Computed values

According to LDA, chalcopyrite silver indium diselenide (-2% equibiaxial strain in (001)) has a lowest optical phonon at the zone centre (negative if imaginary) of 26.73 cm⁻¹. According to GGA-PBEsol, rock-salt InSb (Fm-3m) (+0.5% uniaxial strain along [111]) has a lowest optical phonon at the zone centre (negative if imaginary) of 109.2 cm⁻¹. At the MACE-MPA-0 (machine-learned potential) level, TaNbCN (P-6) shows a lowest optical phonon at the zone centre (negative if imaginary) of 36.20 cm⁻¹. At the PBE+D3(BJ) level, MoSSe (P-6m2) (-0.8% uniaxial strain along [1-100]) shows a lowest optical phonon at the zone centre (negative if imaginary) of 33.75 cm⁻¹. At the PBE+D3(BJ) level, 1T-titanium(IV) selenide ((0001) plane strained biaxially by -2.4%, remaining dimensions unchanged) shows a lowest optical phonon at the zone centre (negative if imaginary) of 142.5 cm⁻¹. According to PET-OMat-S (machine-learned potential), monoclinic CoReGe₂ (P2₁) has a lowest optical phonon at the zone centre (negative if imaginary) of 86.92 cm⁻¹. At the CHGNet 0.3.0 (machine-learned potential) level, an atomically thin sheet of Ga₂Se₂Te (with the lattice vectors of Sb₂Se₂Te) shows a lowest optical phonon at the zone centre (negative if imaginary) of -91.30 cm⁻¹. At the PET-OMat-S (machine-learned potential) level, WGeC2 (P3m1) shows a lowest optical phonon at the zone centre (negative if imaginary) of 93.88 cm⁻¹. According to MEAM (force field), rhombohedral Co₃Fe₄ (R3) has a lowest optical phonon at the zone centre (negative if imaginary) of 142.5 cm⁻¹. At the GGA-PBEsol level, orthorhombic NbHfSi₂ (Immm) shows a lowest optical phonon at the zone centre (negative if imaginary) of 64.81 cm⁻¹. At the SevenNet-l3i5 (machine-learned potential) level, trigonal Al₅GaN₆ (P31m) shows a lowest optical phonon at the zone centre (negative if imaginary) of 200.6 cm⁻¹. At the GGA-PBE level, rhombohedral ordered Sc₀.₅Ga₀.₅N (R3̄m) (with the lattice vectors of ScInN₂) shows a lowest optical phonon at the zone centre (negative if imaginary) of -90.85 cm⁻¹ and a mean electronic relative permittivity of 10.48.